GGA-PBE predicts that MnNiP (space group P-62m) (-3.6% biaxial strain in the (0001) plane, other dimensions held) has a density of states within about 0.2 eV of the Fermi level of 0.637 states/eV per atom, a spin polarisation near the Fermi level of -33.42 % and a largest spin moment on one atom of 2.086 μB. DFT-LDA predicts that NbAlN2 (space group P-3m1) (+2.4% biaxial strain in the (0001) plane, other dimensions held) has a density of states within about 0.2 eV of the Fermi level of 0.282 states/eV per atom, a mean Fermi velocity of 4.395 10⁵ m/s, an energy relative to the unstrained cell of 22.62 meV/atom and a mean in-plane stress, positive in tension of 15.43 GPa.